First-principles data

With PBEsol ΔSCF on r²SCAN+rVV10 geometries, we obtain for a C atom (in C5H2F5O2; bonded to 3 F and C) of reacted hexafluoroacetylacetone (enol) (split into C5H2F5O2 (on Al and N) and F (on Al)) on bare AlN(10-10) (coverage 1.08 per nm²) (remark: not checked against measurements; other products may be lower; less sure, as electrons probably drifted into a level that the hole pulls down) a C 1s binding energy shift relative to gas-phase Hhfac (C bonded to 3 F and C, at 1.34, 1.34, 1.34 and 1.52 Å from its heavy neighbors) of -1.79 eV. With HSE06, we obtain for a C–C defect pair (C_{O}–C_{O}) in sapphire (Al2O3) (ground-state structure at each charge state q) (remark: not checked against measurements) a relaxation volume of the defect with charge 0 of 8.9 Å3. With r²SCAN on HSE06 geometries, we obtain for a Sb–vacancy defect pair (Sb_{Sn}–V_{Sn}) in rutile SnO2 [P42/mnm, no. 136] (charge -2, spin 1/2, about C1 symmetry, nucleus: Sn with 6 O at 1.93 to 2.12 Å, 2.09 Å from the atom with the most spin) (remark: not fully relaxed) a net spin within the atom's Voronoi cell of -0.006 electrons. Calculations on interstitial Na at the Si core of the Frank partial of vacancy type in SiC [P63mc] (4H polytype, Burgers vector 1/4[0001], line along ⟨11-20⟩, fault plane (0001), lowest core structure found, one defect per 12.3 Å of line) with HSE06 on r²SCAN geometries (remark: not checked against measurements) yield a lowest-formation-energy charge state in the dislocation core, EF at midgap of 1 e, a most stable charge state in the bulk with the Fermi level at mid-gap of 1 e, an ε(+3/+2) − E_VBM,bulk at the core of 0.81 eV, an ε(+2/+1) − E_VBM,bulk at the core of 1.00 eV and an ε(+1/0) − E_VBM,bulk at the core of 1.79 eV. With r2SCAN, we obtain for an O atom (bonded to 3 In and 1 Ga; 2.82 Å from the defect) at an O vacancy (charge +2; the missing O was bonded to 1 In and 2 Ga; nearest metals Ga at 2.6 Å, In at 2.7 Å, In at 2.9 Å, Ga at 2.9 Å and Ga at 3.5 Å) in amorphous In-Ga-O with In:Ga = 2:1 (remark: not checked against measurements; a learned potential made the glass; includes a lasting rearrangement of the glass; without the cell's charged background, about 0.2 eV higher per unit of positive charge; with the core hole its sign may differ) an O 1s BE shift (initial state only) vs. mean O BE of the defect-free film of 0.58 eV and an initial-state ΔBE(O 1s) vs. the same atom without the defect of -0.01 eV. Calculations on a self-supporting film (orientation (110), thickness 0.42 nm) of OsSi [Pm-3m, no. 221] (2-layer slab) with RPBE on rescaled r²SCAN geometries (remark: not checked against measurements) yield an E − E_bulk per atom at 0 K of 0.715 eV atom⁻¹ and an excess energy per unit nominal surface area at 0 K of 1.84 J/m2. Calculations on W diffusion by exchange with a vacancy in HfC [Fm-3m, no. 225] (occupying the Hf lattice site, associated with a missing Hf atom) with r2SCAN (remark: not checked against measurements; a lower path may be missing; activation energies built on it missed their lab check) yield an activation energy for migration in three dimensions of 6.12 eV and a highest saddle-point energy for solute jumps, relative to the most stable solute–vacancy pair of 6.12 eV. With optB88-vdW//rev-vdW-DF2, we obtain for CH2CNH* → CH2CN* + H* on Al/Ru-terminated RuAl(110) (remark: the same calculation in rev-vdW-DF2 missed its lab check) a barrier height from the adsorbed reactant to the transition state of 1.34 eV and an ETS relative to the gas-phase reactant of -1.15 eV. With r²SCAN+rVV10, we obtain for the reaction H(g) → H(surface) on H adsorbed on clean Mo(100), coverage 10.1 nm⁻² (0.79 nm^2 surface supercell) (remark: this method missed its lab check; r2SCAN+rVV10's magnetism here may be an artefact) an average ΔE of reaction over the coverage range from zero to the present coverage of -3.04 eV. Calculations on the bound O–vacancy pair, with the vacancy on the V site, in VSi2 [P6222, no. 180] (O adjacent to 3 Si, relative to the defect-free crystal and gas-phase O2, pure V as reservoir for the removed V) with PBEsol on rescaled r²SCAN geometries (remark: not checked against measurements) yield a dissolution energy neglecting zero-point vibrations of 1.52 eV and a dissolution energy with r2SCAN zero-point correction of 1.56 eV. Calculations on the reaction O-Zr(NMe2)3* → O-ZrH(NMe2)2* + MeN=CH2 (β-hydride elimination; following O-H* + Zr(NMe2)4 → O-Zr(NMe2)3* + HNMe2; the grafted Zr is bonded to two O of the surface) on hydroxylated m-ZrO2(-111) (4.5 bridging OH nm⁻²) (slab area 1.33 nm² per cell) with r²SCAN+rVV10 yield a slab HOMO energy vs. vacuum after reaction (any gas-phase product removed) of -5.98 eV, a vacuum-referenced LUMO level of the slab after the step and desorption of any gaseous product of -2.46 eV and a change in slab dipole per cell along the outward normal from before to after the step, once any volatile product has left of -0.42 e Å. With r²SCAN+SOC + Boltzmann transport, we obtain for ZrP [Fm-3m, no. 225] (remark: the same calculation in r2SCAN missed its lab check) a phonon contribution to the electrical resistivity at 295 K of 27.8 μΩ-cm and a phonon contribution to the electrical resistivity at 373 K of 35.5 μΩ-cm. With r²SCAN+rVV10//rev-vdW-DF2, we obtain for NH adsorbed on Ir(100) (remark: the same calculation in rev-vdW-DF2 missed its lab check) a formation energy w.r.t. NH3(g) + H2(g) of -0.33 eV. With HSE06, we obtain for V_O defect in amorphous In-Ga-Zn oxide, In/Ga/Zn = 3/1/1 (realization no. 7 of the 168-atom cell) (remark: a learned potential made the glass; not checked against measurements; the RPA puts such levels lower in energy) a (+2/0) charge transition level below the conduction band minimum, between the most stable site of each charge state of -0.52 eV. With PBEsol, we obtain for a Cl–vacancy defect pair (Cl_{O}–V_{O}) in bixbyite Y2O3 (in the lowest-energy configuration along its migration path) (remark: a rival form or path lies close; not checked against measurements) a lowest principal elastic dipole moment at charge +1 and EF = Ev (positive sign: defect expands the lattice) of 6.5 eV, a middle principal elastic dipole moment at charge +1, Fermi level at VBM (sign convention: positive expands the crystal) of 11.5 eV and a largest eigenvalue of the defect force-dipole tensor at charge +1, with the Fermi level at the valence band edge (positive when the defect expands the lattice) of 19.9 eV. Calculations on rock-salt MgO with 6 Be for Mg in 16 formula units (lowest arrangement found, stress-free, space group P1) with PBEsol (remark: not checked against measurements; the rock-salt cell is probably only metastable; the rock-salt cell is far from its ideal form) yield a lowest optical phonon frequency at q = 0 (32-atom cell, no non-analytic correction) of 99 1/cm. With r²SCAN+rVV10, we obtain for (Y, Sb) co-doped rutile TiO2 with 1 Y and 1 Sb on Ti sites in 16 formula units (lowest-energy config. found, stress = 0, SG Cm, ideal rutile axes, a ≤ b) (remark: this method missed its lab check; the rutile cell can't hold a distortion that may lower it; functionals disagree on how polar it is; the cell is polar, so this may be a frozen ferroelectric's response; undoped rutile TiO2 comes out much too soft) an a-axis soft-mode frequency of 27 1/cm, a soft TO mode frequency for E ∥ b of 27 1/cm, a frequency of the c-polarised soft phonon of 58 1/cm, a soft-mode fraction of the ionic dielectric constant along a of 0.64, a fractional soft-mode contribution to ε_ion along b of 0.64 and a Δε_soft/ε_ion along c of 0.18. Calculations on Si hopping along the Rh/TiN coincidence interface (Rh(111) ∥ TiN(111), Ti-terminated) (lattices matched 16:13 by surface cells, in-plane rotation 13.9°, TiN lattice strained to fit by -0.4% and -0.4%) with PBEsol (remark: the same calculation in r2SCAN missed its lab check; an idealized interface) yield a total activation energy for diffusion along [-101] of 2.97 eV, a total activation energy for diffusion along [1-21] of 2.97 eV, an activation energy in the easiest direction minus the bulk value of -0.27 eV and an activation energy in the easiest direction minus the bulk value, plus the segregation energy of -0.27 eV. With r²SCAN+rVV10, we obtain for the band of the O-H stretch of weakly hydrogen-bonded OH bonded to Si (the higher in wavenumber of 2 such; 2 modes per cell) at the reacting site before the step Hf-O-H* + HfCl4 → Hf-O-HfCl3* + HCl (earlier: HfCl4 binds at O-H and loses Cl as HCl, then H2O replaces the grafted group's Cl with OH, releasing HCl (three times)) on hydroxylated α-cristobalite SiO2(101) (single silanols, 4.9 OH/nm²) (supercell cross-section 1.6 nm²) (remark: such values missed their lab check in r2SCAN+rVV10) an ω_harm (lowest mode of the band) of 3747 1/cm, a harmonic vibrational frequency of the band's highest mode of 3777 1/cm, a harmonic frequency (E ⊥ surface) of 3750 1/cm and an infrared absorption wavenumber (harmonic approx., in-plane field) of 3763 1/cm. With r²SCAN+rVV10, we obtain for the reaction Pb (adatom) + Si (top layer) → Pb (top layer) + Si (adatom) (an adatom's exchange into the top layer) on clean Si0.75Ge0.25(001)-(2×1), coherently strained to the Si lattice constant (−1.0%) (periodic surface cell, 2.36 nm²) (remark: one random arrangement of the alloy) a ΔE_ZPE of the reaction of -0.01 eV. Calculations on the elementary step Si2H6(ads) + F(ads) → SiH3SiH2(ads) + HF(ads) on tetragonal MoSi2(112) (Si termination) precovered with 14.5 F nm⁻² (cell cross-section 1.24 nm^2) with r²SCAN+rVV10//rev-vdW-DF2 (remark: the same calculation in rev-vdW-DF2 missed its lab check on clean surfaces' barriers; the layer has a lower arrangement that the search missed; the barrier may be too high, as the path starts above the reactants' lowest state; the surface itself rearranges; the layer rearranges into a higher form than its reference, and a lower one may exist; may include a further rebuilding of the surface) yield a ΔΔE_TS (covered − clean, each vs. gas phase) of 1.33 eV. With r²SCAN+rVV10//rev-vdW-DF2, we obtain for CH3CH(CH3)NCCH2 adsorbed on Al/Cu-terminated η2-CuAl(001) (axes b < c < a) (remark: the same calculation in rev-vdW-DF2 missed its lab check) an adsorption energy E_ads (negative = bound) of -2.79 eV and a formation energy w.r.t. CH4(g) + NH3(g) + H2(g) of 4.11 eV. Calculations on adsorbed H atom on CH3-precovered Rh(211), CH3 precoverage 7.5 × 10¹⁴ cm⁻² (cell cross-section 1.07 nm^2) with RPBE//rev-vdW-DF2 (remark: the same calculation in rev-vdW-DF2 missed its lab check on clean surfaces) yield a formation energy relative to H2(g) of -0.16 eV and a ΔE_ads relative to the clean surface (positive = weaker adsorption) of 0.27 eV. Calculations on the attack of aqueous F⁻, accompanied by NH4⁺, on SiGe (modeled by the Ge(SiH3)2(OH)-SiH3 cluster) with rupture of the Ge–Si bond (3 additional explicit water molecules, 1 M preassociated etchant, direct pathway without adduct formation) with PBE0-D3(BJ)/SMD//B3LYP-D4 (remark: this method missed its lab check) yield a Gibbs free energy of the reactant complex relative to the separated reactants at 25 °C of 20.7 kJ/mol, a relative Gibbs energy ΔG of the intermediate (bond cleaved, incoming group bound to the central atom, 25 °C, separated reactants as zero) of 134.7 kJ/mol, a G(TS2) − G(separated reactants) for H transfer at 25 °C of 133.9 kJ/mol and a relative Gibbs energy of the post-reaction complex (25 °C, separated reactants as zero) of 45.1 kJ/mol. Calculations on a C–Cl defect pair (C_{Si}–Cl_{i}) in Si-I (spin magnetic moments of 0 and 1 μB in charge states +1 and 0, respectively) with r2SCAN (remark: this method missed its lab check) yield an E(+/0) - E_VBM of 0.61 eV and a donor ionization energy (+/0) of 0.16 eV. With HSE06, we obtain for an As vacancy near the pseudomorphic In0.5Al0.5As/In0.5Ga0.5As(001) interface (6.6 Å into the In0.5Ga0.5As from interface 1, at a site bonded to 2 Ga + 2 In, Fermi level at the VBM of In0.5Ga0.5As, against grey As) (remark: one site in one model; not converged with the cell's size; not checked against measurements) a defect formation energy E_f for q = -1 of 3.53 eV. Calculations on an In atom (bonded to 5 O; to 6 O without the defect; 3.81 Å from the defect) at interstitial H (charge -1; as a hydroxyl; nearest metals Ga at 2.3 Å, Zn at 2.6 Å, In at 2.7 Å, Ga at 2.7 Å and Ga at 3.0 Å) in amorphous In-Ga-Zn oxide (In:Ga:Zn = 3:2:1) with HSE06 on r²SCAN geometries (remark: such values missed their lab check, which had only other elements; a learned potential made the glass; it may ionize in a larger cell; metals trap two of the electrons, and in HSE06 such forms are almost never as stable as charge +1) yield an indium-115 quadrupolar coupling C_Q of 137 MHz. With r²SCAN+rVV10, we obtain for an antiparallel bilayer of H-WTe2 on ZrS2 sliding from AbC AcA to AbC BaB stacking (site order bottom to top, uppercase = anion, coherently strained layers) (remark: not checked against measurements; rough, as the gap is nearly or fully closed) a change in the electrostatic potential jump, upper minus lower vacuum of -1.4 mV, a switchable out-of-plane polarization P_2D (half the absolute change in dipole per area) of 0.006 pC/m, an interlayer binding energy (in AbC AcA stacking) of 20.56 meV/Å², a sliding barrier (out of AbC AcA stacking) of 31.79 meV per unit cell, a sliding barrier per area (out of AbC AcA stacking) of 2.827 meV/Å² and a sliding energy barrier from AbC BaB stacking of 3.10 meV per unit cell. Calculations on a Ta monomer on bare GaN(10-10) with r²SCAN+rVV10 yield an adatom–N bond length (shortest) at the lowest-barrier diffusion transition state of 1.79 angstrom, a saddle-point height over the outermost atom of the clean surface, lowest-energy hopping path of 1.61 angstrom, a QTAIM (Bader) charge at the saddle point of the lowest-barrier hop of 0.93 e and a magnitude of the adatom's Hirshfeld spin moment at the transition state of the lowest-barrier hop of 2.15 Bohr magnetons. With transition-state theory on HSE06-D3(BJ) on r²SCAN+rVV10 geometries, we obtain for one Ar atom on a free-standing trigonal prismatic (1H) WSe2 monolayer with one top-plane Se atom removed (remark: not checked against measurements; bonds of the sheet break open; new bonds form within the sheet; rough, by a factor of ten or more; no tunnelling) a log10 of the through-sheet barrier-crossing rate (s⁻¹ per pore, from the gas phase at 1 bar, 25 °C) of -142.9 and a log10 of the through-sheet barrier-crossing rate (s⁻¹ per pore, from the gas phase at 1 bar, 400 °C) of -60.0. Calculations on an ordered monolayer of the amine C8H19N (R-NH2 → RNH2*, R = octyl) on uncovered (10-10) surface of hexagonal wurtzite-type ZnO (Γ = 4.47 molecules nm⁻², 3/cell) with rev-vdW-DF2 (remark: this kind of calculation missed its lab check; such tilts were far too large) yield an average chain tilt angle with respect to the surface normal of 41.7 deg. With PBE0-D3(BJ) on r²SCAN+rVV10 geometries, we obtain for the reaction Si-O + H2S → Si-SH + H-O of one molecule with one Si-O bond in amorphous phosphosilicate with a 1:8 phosphorus-to-silicon atom ratio (represented by Si32P4O74) (attack at the Si of one SiO4 unit, 1.61 Å bond taken as typical, leaving O shared by 2 Si with a bridging angle of 158°) (remark: not checked against measurements; the glass is a bond-switching model) a pre-reaction complex (PRC) formation energy from the free gas molecule and the empty glass host of -0.24 eV.